DFT results

With PBEsol, we obtain for Y diffusion along the Rh(111)/Ti-terminated TiN(111) coincidence interface (16:13 lattice match, 13.9° rotation, strains of -0.4% and -0.4% in TiN) (remark: the same calculation in r2SCAN missed its lab check; an idealized interface) an energy barrier for migration along [-101] of the pair formed by Y on a Rh site and a Rh vacancy of 2.13 eV and an energy barrier for migration along [1-21] of the pair formed by Y on a Rh site and a Rh vacancy of 2.13 eV.